DFT results

GaAlIn4P3As3 (Cm, #8) by RPBE (remark: doubtful: it includes the strain energy of another functional's geometry) => energy of mixing from In4Ga2P3As3 and In4Al2P3As3 in the P1 structure -2.232 meV/atom